First-principles data

According to r2SCAN on r2SCAN+rVV10 geometries, a surface Si atom (bonded to 3 Si, and to C of the adsorbate; 0.2 Å below the adsorbate-free surface's top heavy atom) beside reacted AlMeCl2 (split into AlCl2 (on Si) and CH3 (on Si)) on pristine p(2×2)-reconstructed Si(100) with buckled dimers (adsorbed at an areal density of 0.85/nm²) (remark: other products may be lower) has a ground-state Bader charge of Si of 0.81 e and a Si Bader charge (core-hole state, incl. hole charge) of -0.61 e. At the rev-vdW-DF2 level, SiH₂Cl* → SiHCl* + H* on Co/Si-terminated CoSi(100) (remark: this method missed its lab check; the top lies below the separated reactants or products) shows an activation energy from the adsorbed reactant of 0.18 eV. At the r2SCAN level, a Zn atom (bonded to 4 O; to 5 O without the defect; 3.23 Å from the defect) at interstitial H (charge -1; as a hydroxyl; nearest metals Zn at 2.4 Å, Zn at 2.5 Å, Zn at 2.5 Å, Zn at 2.5 Å and Zn at 2.6 Å) in a-In-Zn-O (cation ratio In:Zn = 1:5) (remark: not checked against measurements; a learned potential made the glass; it may ionize in a larger cell; metals trap two of the electrons, and in HSE06 such forms are almost never as stable as charge +1; without the cell's charged background, about 0.2 eV higher per unit of positive charge; with the core hole its sign may differ) shows an initial-state ΔBE(Zn 1s) vs. the Zn mean in the defect-free film of -0.29 eV and an initial-state ΔBE(Zn 1s) vs. the same atom without the defect of 0.21 eV. According to r2SCAN, BaAg₅ (P6/mmm, hexagonal) (r2SCAN-relaxed structure) has an areal ballistic conductance for transport normal to the (0001) plane of 0.679 ×10¹⁵ S/m², an areal ballistic conductance for transport normal to the (101̄0) plane of 0.393 ×10¹⁵ S/m², an areal ballistic conductance for transport normal to the (112̄0) plane of 0.415 ×10¹⁵ S/m² and an areal ballistic conductance for transport normal to the (101̄1) plane of 0.596 ×10¹⁵ S/m². At the r2SCAN level, the Σ19 (532)[-111] symmetric tilt grain boundary in CsCl-type NiAl (remark: may depend on the cell's size) shows a largest interstitial site radius, taken to the nearest atomic centre rather than the atom's surface of 1.94 Å. At the HSE06-D3(BJ)//r2SCAN+rVV10 level, the etch step (*O)2SiF2 + PF3(g) → (*O)SiF3 + *OPF2 (PF3 breaking the Si-O back bond; once the site has reacted with 1 HF) on amorphous SiO₂ with a surface OH density of 4.1 nm⁻² (site: Si, initial bonds: F 1.57 Å, F 1.58 Å, O 1.60 Å, O 1.61 Å, bond broken: 1.61 Å, cell area: 1.45 nm²) (remark: not checked against measurements; one patch of a glass that a learned potential made; one site of one small amorphous model; the surface is metastable, as it has a lower form) shows an adsorption energy ΔE_ads of the unreacted species (more negative = more strongly bound) of -0.58 eV, a reaction energy ΔEr (product relative to isolated reactants) of -0.25 eV and a relative energy of the product at the best site found (separated reactants as zero) of -0.31 eV. At the r2SCAN with half a core hole level, an O atom (neighbours In at 2.04 Å (which has 5 O), In at 2.08 Å (5 O), In at 2.15 Å (6 O)) in a-In–Ga–Zn–O with cation ratio In:Ga:Zn = 4:2:3 (quenched configuration 3, free of defects, after an energy-lowering rearrangement, broadening width 1 eV, measured ZnO peak used as the energy calibration standard) (remark: not checked against measurements; a learned potential made the glass) shows an O K-edge absorption cross section at the 1st of 2 peaks of 1.07 Mb and an O K-edge absorption cross section at the 2nd of 2 peaks of 0.97 Mb. At the rev-vdW-DF2 level, the SiH₂ adsorbate on Mo(110) shows a net Bader charge of the adsorbate of -0.45 e, an adsorption-induced work function change at a coverage of one adsorbate per 1.12 nm² of -0.04 eV and a largest harmonic frequency of the adsorbed species of 2112 cm-1. According to B2GP-PLYP-D3(BJ)//ωB97X-D3(BJ), the dissociation of TaOBr into TaO and Br in the gas phase (remark: not checked against measurements; a ground state's spin is unsure) has a bond dissociation energy D_0 of 3.72 eV. According to PBEsol, a (301)-oriented surface of Ir (iridium) (Fm3̄m, cubic) (unreconstructed (100) vicinal) (remark: not checked against measurements) has a γ_surf of 3.53 J m⁻². At the RPA@PBEsol//r2SCAN+rVV10 level, Al(CH3)2Cl/In₀.₅Ga₀.₅As(110) (clean surface) (associative (non-dissociative) adsorption at 0.69 nm⁻²) (remark: not checked against measurements; the alloy is an ordered stand-in; counts from the monomer, though the vapour can be largely dimers) shows an E_ads (negative for stable adsorption) of -1.43 eV. According to ωB97M-V//ωB97X-D3(BJ), the formation of the SnF₂Cl⁺/Cl⁻ ion pair in electron collisions with free SnF₂Cl₂ molecules (remark: not checked against measurements) has a minimum energy thermochemically required for the reaction at 0 K of 9.50 eV. According to r2SCAN+rVV10//rev-vdW-DF2, the CH₂CHCHC adsorbate on W(110) (remark: the same calculation in rev-vdW-DF2 missed its lab check) has a reaction energy of formation from gaseous CH₄ and gaseous H₂ of 2.41 eV. At the transition-state theory on rev-vdW-DF2//r2SCAN+rVV10 (no better than guessing on published processes) level, the initial uptake of (cyclopentadienyl)tris(dimethylamido)hafnium after the inhibitor trimethoxy(phenyl)silane (100 Pa; a full layer wherever it stays) on bare W(110) as against amorphous SiO₂ with 4.1 × 10¹⁴ OH/cm² (precursor supplied at 10 Pa) (remark: this method missed its lab check on sticking probabilities; first steps on ideal surfaces, not a film's selectivity; one patch of a glass that a learned potential made; the slab has a lower form; this approach missed its lab check on selectivity; uptake on W(110) is rough) shows a log10 of the relative uptake rate on W(110) versus SiO₂ at 150 °C of -8.5, a log10 of the relative uptake rate on W(110) versus SiO₂ at 250 °C of -9.0 and a log10 of the relative uptake rate on W(110) versus SiO₂ at 350 °C of -9.3. At the DD-r2SCAN level, N on O's site in wurtzite ZnO (P63mc) (net spin 1 μB at charge 0 and 0 μB at charge -1) (remark: this level is far from its measurements) shows a mass-weighted atomic displacement between the relaxed 0 and -1 charge states of 2.23 amu^½ Å and a largest single-atom relaxation between charge states 0 and -1 of 0.16 Å. According to r2SCAN, InP (F-43m) with Si on 3.12% of the In sites (6.1×10²⁰ cm⁻³) (periodic array of neutral dopants, at the undoped r2SCAN+rVV10 lattice) (remark: not checked against measurements; rough, as the carriers share unlike valleys) has an average relative lattice constant change expected on relaxing the supercell of -0.178 %, a (Δa/a)/N_dopant of -2.90 Å³ and a calculated band gap change due to dopant-induced lattice strain alone of 0.031 eV. According to optB88-vdW//rev-vdW-DF2, the reaction Ru(C2H5)Cp(CO)2(g) + 2 H2(g) → Ru(s) + 7/2 C2H4(g) + 2 CO(g) (remark: this method missed its lab check, putting depositions too far uphill) has a ΔE_elec of reaction of 2.42 eV, a reaction free energy at 200 °C with each gas at 1 bar of 0.34 eV, a reaction free energy at 300 °C with each gas at 1 bar of -0.10 eV and a reaction free energy at 400 °C with each gas at 1 bar of -0.53 eV. At the ωB97X-D3(BJ) level, gaseous Ta(SH)3⁺ (doublet, cation of: tris(sulfanyl)tantalum) shows a vibrational zero-point energy of 0.720 eV, a lowest harmonic vibrational frequency of 60 cm-1 and a harmonic wavenumber of the highest-frequency mode of 2665 cm-1. According to r2SCAN-D4//ωB97X-D3(BJ), the reactant complex of the gas-phase reaction HfCpCl3 + Si(OH)(NH2)3 → Hf(OSi(NH2)3)Cl3 + CpH (singlet; second reactant: a molecular model of a silanol on nitride; surface modeled: silicon nitride) (remark: not checked against measurements) has a ΔH_298 with respect to the isolated reactants of -94.6 kJ/mol. According to rev-vdW-DF2//r2SCAN+rVV10, MgCp2 adsorbed on bare amorphous InGaZnO4 (associative (non-dissociative) adsorption at 0.86 nm⁻²) (remark: not checked against measurements; partly dissociated, with a bond stretched by over 18%; one small patch, and a learned potential made the glass; at best metastable, as a reacted form is lower in r2SCAN+rVV10) has an E_ads (negative for stable adsorption) of -2.30 eV. According to r2SCAN-D4/SMD//B3LYP-D4, Si-N bond breaking by HF(aq) plus H₃O⁺(aq) in SiCN modeled as a Si(OH)₃-NHCH₃ cluster (3 extra explicit H2O, [preassociated etchant] = 1 M, associative mechanism) (remark: this method missed its lab check) has a complexation free energy at 25 °C (reactant complex minus separated reactants) of -39.7 kJ/mol, a G(TS1) − G(separated reactants) for Si–F bond formation with H transfer at 25 °C of -22.9 kJ/mol, a ΔG(INT) vs. separated reactants (adduct, 25 °C) of -71.9 kJ/mol, a ΔG_TS2 (Si-N breaking + H transfer, T = 25 °C, relative to the free reactants) of -35.0 kJ/mol and a Gibbs free energy change from the separated reactants to the product complex at 25 °C of -122.8 kJ/mol. According to RPA@PBEsol//r2SCAN+rVV10, NH₃ adsorbed on hydroxylated hexagonal La₂O₃(0001) with 10.0 OH per nm² (associative (non-dissociative) adsorption at 0.83 nm⁻²) (remark: not checked against measurements; one of several forms of this termination; the surface is metastable, as it has a lower form; a bond of the surface opens) has an E_ads (negative for stable adsorption) of -0.55 eV. According to B2GP-PLYP-D3(BJ)//ωB97X-D3(BJ), the gas-phase ion-pair formation e⁻ + MnH2 → MnH⁺ + H⁻ + e⁻ (remark: not checked against measurements) has a minimum energy thermochemically required for the reaction at 0 K of 9.39 eV. According to LAK + Landauer transport, the Σ5 (210)[001] symmetric tilt grain boundary in bcc Nb (remark: the same calculation in r2SCAN missed its lab check) has a specific resistance (resistance × area) of 0.540 fΩ m², an average electron reflection coefficient of 50.3 % and a conductance per area from the Landauer formula of 0.9317 ×10¹⁵ S/m². At the RPBE on r2SCAN geometries level, Hf-for-Ta substitution in amorphous TaN (site average) (remark: not checked against measurements; a learned potential made the glass) shows an E_f of the substitutional defect relative to bulk Hf and bulk Ta of -0.90 eV. At the B2GP-PLYP-D3(BJ)//ωB97X-D3(BJ) level, gaseous SbO(OH)2 (name: dihydroxooxoantimony) (remark: not checked against measurements) shows an IE_v of 10.54 eV, an adiabatic ionization energy (rearranged cation) of 9.25 eV, an E(neutral) − E(anion) with both at the neutral equilibrium geometry of 3.07 eV, an EA_ad of 3.47 eV and an E(neutral) − E(anion) at the anion's equilibrium geometry of 3.82 eV. According to r2SCAN, AlN (P63mc) (wurtzite structure, in shear on (10-10) along [0001], other stresses relaxed) has an elastic strain energy per atom at a shear strain of 1.4% of 0.8 meV/atom, an elastic strain energy per atom at a shear strain of 3.5% of 4.9 meV/atom, an elastic strain energy per atom at a shear strain of 7% of 19.6 meV/atom, an elastic strain energy per atom at a shear strain of 10.5% of 44.0 meV/atom, an elastic strain energy per atom at a shear strain of 14% of 77.6 meV/atom and an elastic strain energy per atom at a shear strain of 17.5% of 120.0 meV/atom. According to r2SCAN+rVV10//rev-vdW-DF2, the reaction cod* → cyclo[CCH2CH2CHCHCH2CH2CH]* + H* on Si-terminated IrSi(011) (axes b < a < c) (cod: 1,5-cyclooctadiene) (remark: the same calculation in rev-vdW-DF2 missed its lab check) has an activation energy from the adsorbed reactant of 1.02 eV and a transition-state energy referenced to the vapor-phase reactant of -1.34 eV. According to PBE0-D3(BJ)//ωB97X-D3(BJ), gaseous LaCp2 (name: bis(cyclopentadienyl)lanthanum) (remark: not checked against measurements; a ground state's spin is unsure) has an EA_ad of 0.47 eV. At the PBE0-D3(BJ)//ωB97X-D3(BJ) level, the gas-phase dissociative ionization e⁻ + Ru(CO)3(thf) → Ru(CO)3⁺ + THF + 2 e⁻ (thf: tetrahydrofuran) (remark: not checked against measurements) shows a minimum energy thermochemically required for the reaction at 0 K of 8.70 eV. At the ωB97M-V//r2SCAN+rVV10 level, the reaction O-H* + (O)2Hf(C5H5)(NMe2)* → (O)3Hf(C5H5)* + HNMe2 (later ligand exchange; following O-H* + HfCp(NMe2)3 → O-Hf(C5H5)(NMe2)2* + HNMe2 and then O-H* + O-Hf(C5H5)(NMe2)2* → (O)2Hf(C5H5)(NMe2)* + HNMe2; the grafted Hf is bonded to three O of the surface) on m-HfO₂(1̄11) surface with mixed hydroxylation, 2.3 bridging and 2.3 terminal OH per nm² (surface cell area 1.31 nm²) (remark: r2SCAN+rVV10 missed its lab check on barriers) shows a ΔE‡ of 1.52 eV, an Ea,rev (from adsorbed products) of 1.33 eV and an overall activation energy, largest rise from any state to a later one, with desorption included of 1.62 eV. At the r2SCAN ΔSCF on HSE06 geometries level, an O atom (bonded to 2 Al at 1.73 to 1.78 Å and 1 Zn at 1.91 Å; 2.9 Å from the defect's centre; 0.8 Å into the amorphous Al2O3 from the interface) at an O vacancy with added 2 H (charge +2; 0.1 Å into the amorphous Al2O3 from the interface) in a stack of amorphous InGaZn₄O₇ capped with amorphous Al₂O₃ (remark: atoms' shifts narrowly missed their lab check; one small model of the interface; includes a wider rearrangement of the stack; atoms move off their sites) shows a XPS binding-energy shift of O 1s from the same atom's defect-free value of 0.75 eV.